* MgNSc3 (Pm): r2SCAN meta-GGA atomic volume 19.1 Å3/atom
* Al2GaRh (Cmcm): r2SCAN meta-GGA avg. Bader charge (Rh) -2.73 e, avg. Bader charge (Ga) 0.13 e, avg. Bader charge (Al) 1.30 e
* AgAl2Y5 (I4/mcm): r2SCAN meta-GGA volume-normalised absorption cross-section of a small spherical particle in water over 400–700 nm 33 μm²/μm³, volume-normalised absorption cross-section of a small spherical particle in water over 700–1350 nm 5.0 μm²/μm³
* Ti2WZn (Fm-3m): r2SCAN meta-GGA unscreened free-carrier plasma energy ħω_p 4.24 eV, lowest plasmon energy ħω_pl 15.25 eV, quasi-static Q_LSPR (−ε1/ε2) at 633 nm 0.17, solar absorptance of an opaque sample 39 %, visible light transmittance of a 10 nm film 19 %, average interband ε₂ between 800 and 2500 nm 39